Simulation summary

formula & space group & system & functional & remark & result \\
\hline
trigonal trisilicon tetranitride & P31c & α-Si$_3$N$_4$-type structure, sheared in the [11$\bar{2}$0] direction on (0001) planes, other five stress components relaxed & r2SCAN meta-GGA & the indices depend on the axes' setting, which may be turned 180° about c from the usual one & deformation energy (38.5% strain in shear) 688.8 meV atom⁻¹ \\
hexagonal boron nitride & P6$_3$mc & wurtzite, uniaxial tension along [2$\bar{1}$$\bar{1}$0], all other stress components relaxed & r2SCAN meta-GGA & - & E$_{strain}$ at tensile strain ε = 1% 1.7 meV atom⁻¹; E$_{strain}$ at tensile strain ε = 2.5% 10.3 meV atom⁻¹; E$_{strain}$ at tensile strain ε = 5% 38.9 meV atom⁻¹; E$_{strain}$ at tensile strain ε = 7.5% 82.7 meV atom⁻¹; E$_{strain}$ at tensile strain ε = 10% 138.7 meV atom⁻¹; E$_{strain}$ at tensile strain ε = 12.5% 204.3 meV atom⁻¹ \\
ZrAl3 & I4/mmm & D023 structure, in shear on (001) along [010], other stresses relaxed & r2SCAN meta-GGA & - & deformation energy (1.4% strain in shear) 1.0 meV atom⁻¹; deformation energy (3.5% strain in shear) 6.1 meV atom⁻¹; deformation energy (7% strain in shear) 24.0 meV atom⁻¹; deformation energy (10.5% strain in shear) 52.8 meV atom⁻¹; deformation energy (14% strain in shear) 90.2 meV atom⁻¹; deformation energy (17.5% strain in shear) 133.8 meV atom⁻¹ \\
cubic tantalum(IV) carbide & Fm$\bar{3}$m & [111] tensile deformation with full transverse and shear relaxation & r2SCAN meta-GGA & past the first instability in r2SCAN & E$_{strain}$ at tensile strain ε = 27.5% 935.3 meV atom⁻¹; E$_{strain}$ at tensile strain ε = 30% 1073.3 meV atom⁻¹; E$_{strain}$ at tensile strain ε = 32.5% 1210.3 meV atom⁻¹; E$_{strain}$ at tensile strain ε = 35% 1344.9 meV atom⁻¹; E$_{strain}$ at tensile strain ε = 37.5% 1476.7 meV atom⁻¹; E$_{strain}$ at tensile strain ε = 40% 1604.9 meV atom⁻¹ \\
cubic ruthenium monosilicide & Pm$\bar{3}$m & [221] tensile deformation with full transverse and shear relaxation & r2SCAN meta-GGA & - & E$_{strain}$ at tensile strain ε = 1% 0.8 meV atom⁻¹; E$_{strain}$ at tensile strain ε = 2.5% 5.2 meV atom⁻¹; E$_{strain}$ at tensile strain ε = 5% 20.8 meV atom⁻¹ \\
AlAs & F-43m & in tension along [210], other stresses relaxed & r2SCAN meta-GGA & - & E$_{strain}$ at tensile strain ε = 1% 0.7 meV atom⁻¹; E$_{strain}$ at tensile strain ε = 2.5% 4.5 meV atom⁻¹; E$_{strain}$ at tensile strain ε = 5% 17.8 meV atom⁻¹; E$_{strain}$ at tensile strain ε = 7.5% 39.2 meV atom⁻¹; E$_{strain}$ at tensile strain ε = 10% 68.0 meV atom⁻¹; E$_{strain}$ at tensile strain ε = 12.5% 103.4 meV atom⁻¹ \\
MgF2 & P42/mnm & rutile-type structure, in shear on (110) along [001], other stresses relaxed & r2SCAN meta-GGA & - & deformation energy (21% strain in shear) 82.0 meV atom⁻¹; deformation energy (24.5% strain in shear) 108.3 meV atom⁻¹; deformation energy (28% strain in shear) 134.9 meV atom⁻¹ \\
tetragonal niobium trialuminide & I4/mmm & D0₂₂ lattice compressed along [100] under uniaxial stress, transverse and shear stresses relaxed & r2SCAN meta-GGA & past the first instability in r2SCAN & strain energy at 12% compressive strain 164.3 meV atom⁻¹; strain energy at 13% compressive strain 190.2 meV atom⁻¹; strain energy at 14% compressive strain 215.3 meV atom⁻¹ \\
trigonal Al$_3$Ni$_2$ & P$\bar{3}$m1 & D5₁₃, shear plane (11$\bar{2}$0), shear direction [0001], other five stress components held at zero & r2SCAN meta-GGA & the indices depend on the axes' setting, which may be turned 180° about c from the usual one & deformation energy (1.4% strain in shear) 0.9 meV atom⁻¹; deformation energy (3.5% strain in shear) 5.3 meV atom⁻¹; deformation energy (7% strain in shear) 20.8 meV atom⁻¹; deformation energy (10.5% strain in shear) 45.6 meV atom⁻¹; deformation energy (14% strain in shear) 78.6 meV atom⁻¹; deformation energy (17.5% strain in shear) 118.1 meV atom⁻¹ \\
cubic wolfram & Pm$\bar{3}$n & A15 structure, uniaxial tension along [110], all other stress components relaxed & r2SCAN meta-GGA & - & E$_{strain}$ at tensile strain ε = 15% 276.5 meV atom⁻¹ \\